First-principles data

At the PBEsol level, tetragonal Al5As4Sb [I-4] shows a direction-averaged hole mass m_h (harmonic mean) of 0.223 m_0, a Hill-averaged shear modulus G_H of 36.96 GPa, a Hill Young's modulus E_H of 93.82 GPa, a C11 of 109.4 GPa and a C12 of 42.79 GPa. According to EV93, NaSc2NbO6 [R3] has a direction-averaged hole mass m_h (harmonic mean) of 2.658 m_0. At the vdW-DF-C09 level, tetragonal AlGaScN3 [I4mm] shows a direction-averaged hole mass m_h (harmonic mean) of 0.320 m_0. At the HSE06 level, orthorhombic In4TlI4Br [Immm] (remark: doubtful) shows a direction-averaged hole mass m_h (harmonic mean) of 0.306 m_0. According to PBEsol, tetragonal Mg2K2PSb [P4mm] (remark: doubtful) has a direction-averaged hole mass m_h (harmonic mean) of 0.557 m_0. At the LDA level, cassiterite (SnO2) shows a direction-averaged hole mass m_h (harmonic mean) of 1.341 m_0. At the r2SCAN+D3(BJ)-ATM level, rhombohedral CdSc2O4 [R3m] shows a direction-averaged hole mass m_h (harmonic mean) of 1.650 m_0. According to LDA, cubic LiKO [F-43m] (remark: doubtful) has a direction-averaged hole mass m_h (harmonic mean) of 4.118 m_0. According to r2SCAN, trigonal Al3As2Sb [P3m1] has a direction-averaged hole mass m_h (harmonic mean) of 0.257 m_0. At the r2SCAN level, monoclinic Au2TeS3 [Cc] shows a direction-averaged hole mass m_h (harmonic mean) of 1.060 m_0, a Hill-averaged shear modulus G_H of 6.35 GPa, a Hill Young's modulus E_H of 16.77 GPa, a ν_VRH of 0.320 and an aggregate compressional wave velocity V_P of 1.897 km/s. At the r2SCAN level, monoclinic ZnMg3Ge2O8 [Cm] (remark: doubtful) shows a direction-averaged hole mass m_h (harmonic mean) of 2.177 m_0. At the PBEsol level, tetragonal AlNaCs2BrF5 [I4mm] (remark: doubtful) shows a direction-averaged hole mass m_h (harmonic mean) of 1.030 m_0. According to PBEsol, cubic AgLa5S8 [F-43m] has a direction-averaged hole mass m_h (harmonic mean) of 2.168 m_0, a Hill-averaged shear modulus G_H of 11.95 GPa, a Hill Young's modulus E_H of 33.34 GPa, a C11 of 64.50 GPa and a C12 of 47.38 GPa. According to PBEsol, Cu2InScSe3S [P1] has a direction-averaged hole mass m_h (harmonic mean) of 1.658 m_0, a Hill-averaged shear modulus G_H of 14.86 GPa, a Hill Young's modulus E_H of 41.46 GPa, a ν_VRH of 0.395 and an aggregate compressional wave velocity V_P of 4.125 km/s. According to rVV10, monoclinic Pt2GeO6 [C2/m] (remark: doubtful) has a direction-averaged hole mass m_h (harmonic mean) of 2.107 m_0. At the r2SCAN level, Ca3Zr2TiN6 [C2/m] shows a direction-averaged hole mass m_h (harmonic mean) of 0.400 m_0.